First-principles data

Cs2CuBiBr6 [Fm-3m] by r2SCAN → mean electron mass 0.29 electron masses
Ca4O6Pd [R-3c, No. 167], -2.4% (0001) biaxial strain by r2SCAN → mean electron mass 1.68 electron masses
ordered Hf0.5Zr0.5S2, 2D sheet by PBE (remark: doubtful) → mean electron mass 0.40 electron masses
AlO3Y [Imma, No. 74], uniaxial strain ε = +0.75% along [001] by PBE → mean electron mass 0.81 electron masses
pyrophanite (MnO3Ti), uniaxial strain ε = +2% along [0001] by PBEsol (remark: doubtful) → mean electron mass 2.25 electron masses
ordered In0.5Al0.5Sb [Cm, No. 8], +0.75% (010) biaxial strain by PBEsol → mean electron mass 0.03 electron masses
GaY2N3 [P3m1] by PBE → mean electron mass 0.23 electron masses
ordered Sc0.6In0.4N [C2/m, No. 12], uniaxial strain ε = +1% along [001] by PBEsol (remark: doubtful: the differences between the cells may be largely numerical noise or rounding) → mean electron mass 0.51 electron masses